Simulation summary

aqueous cleavage of the Si-O bond of Si(OH)2-O in the ring Si(OH)2O(Si(OH)2O) (a cluster model of strained SiO2) by water, +3 explicit H2O, pure H2O, associative / ωB97M-V/SMD//B3LYP-D4 (remark: this method missed its lab check) / electronic energy of the reactant complex relative to the separated reactants -61.8 kJ/mol / electronic energy of the first transition state relative to the separated reactants (Si-O forms) -40.3 kJ/mol / electronic energy of the first intermediate relative to the separated reactants (adduct) -60.5 kJ/mol / electronic energy of the second transition state relative to the separated reactants (H transfer) -46.5 kJ/mol / electronic energy of the second intermediate relative to the separated reactants (adduct) -44.1 kJ/mol / electronic energy of the third transition state relative to the separated reactants (Si-O breaks and H transfer) -42.6 kJ/mol
Si–Si bond rupture on H₂O attack in aqueous medium (silicon represented by the cluster Si(OH)₃–SiH₃), no further explicit waters, etchant at 1 mol/L, direct path with no adduct / ωB97M-V/SMD//B3LYP-D4 (remark: this method missed its lab check) / electronic energy of the reactant complex relative to the separated reactants -19.3 kJ/mol / electronic energy of the transition state relative to the separated reactants (Si-O forms, Si-Si breaks and H transfer) 119.5 kJ/mol / electronic energy of the product complex relative to the separated reactants -124.6 kJ/mol